Simulation summary

Calculations on RuOF4* → RuOF3* + F* on Ru(0001) precovered with 7.9 CO/nm² (1.02 nm² cell) with harmonic transition-state theory on r2SCAN+rVV10//rev-vdW-DF2 (remark: the same calculation in rev-vdW-DF2 missed its lab check on clean surfaces' barriers; may be too fast, as any rise to the separated fragments isn't counted) yield a log10 of the forward rate constant in s⁻¹ (200 °C) of 8.8, a log10 of the forward rate constant in s⁻¹ (300 °C) of 9.6, a log10 of the forward rate constant in s⁻¹ (400 °C) of 10.2 and a log10 of the reaction probability per collision from the gas (300 °C, if the layer doesn't block it) of 0.0. With harmonic transition-state theory on r2SCAN+rVV10//rev-vdW-DF2, we obtain for CH3CH(CH3)OH* decomposition to CH3C(CH3)OH* + H* over Rh(111) in the presence of coadsorbed ethylcyclopentadienyl (EtCp) at 1.9 nm⁻² (1.57 nm² cell) (remark: the same calculation in rev-vdW-DF2 missed its lab check on clean surfaces' barriers; the slab's lower magnetic state isn't used; may be too fast, as any rise to the separated fragments isn't counted) a log10 of the forward rate constant in s⁻¹ (200 °C) of 5.6, a log10 of the forward rate constant in s⁻¹ (300 °C) of 6.9 and a log10 of the forward rate constant in s⁻¹ (400 °C) of 7.8. Calculations on the reaction MoH2(EtCp)2* → MoH2(cyclo[C(CH2CH2)CHCHCHCH])(EtCp)* + H* on Mo(110) precovered with 9.1 CO per nm² (1.75 nm² cell) with harmonic transition-state theory on r2SCAN+rVV10//rev-vdW-DF2 (remark: the same calculation in rev-vdW-DF2 missed its lab check on clean surfaces' barriers; an adsorbate's ring lies on the surface, and has nearly left its metal; an adsorbed state may be short-lived; the barrier may be far too high, as the path may not begin at the reactant's lowest pose; may be too fast, as any rise to the separated fragments isn't counted) yield a log10 of the forward rate constant in s⁻¹ (200 °C) of -15.3, a log10 of the forward rate constant in s⁻¹ (300 °C) of -10.5 and a log10 of the forward rate constant in s⁻¹ (400 °C) of -7.1. With harmonic transition-state theory on rev-vdW-DF2, we obtain for the reaction Ir(EtCp)(cod)* → Ir(cyclo[C(CHCH3)CHCHCHCH])(cod)* + H* on Ir(211) (cod: 1,5-cyclooctadiene) (remark: this method missed its lab check on barriers; an adsorbate's ring lies on the surface, and has nearly left its metal) a log10 of the forward rate constant in s⁻¹ (200 °C) of 6.5, a log10 of the forward rate constant in s⁻¹ (300 °C) of 7.7, a log10 of the forward rate constant in s⁻¹ (400 °C) of 8.6 and a log10 of the backward rate constant in s⁻¹ (300 °C, per site at unit coverages) of -3.6.